First-principles data

Within r²SCAN+D3(BJ)-ATM, the (110) facet of Cd1 Hg2 Se2 Te1 (Cmc21) (13.2 Å film) is found to have an ionization potential of 5.52 eV.
Titanium incorporated on the hafnium sublattice (next to 2 S and 4 Se) in a sheet of Hf2 S7 Se3 Zr3 (1 in 4) was studied in HSE06, where its electron affinity equals 5.07 eV.
Antimony incorporated on the sulfur sublattice (site 1 of 2) in a sheet of Br2 S2 Zr1 (8.33% Sb) was studied in r2SCAN (remark: doubtful), where its ionization potential equals 5.81 eV.
Within LDA, Al2 Cu4 In1 S4 Sc1 Se4 (C2) (remark: doubtful: it includes the strain energy of another functional's geometry) is found to have an energy of mixing from Cu2InAlS2Se2 and Cu2ScAlS2Se2 in the C2 structure of 0.216 meV/atom.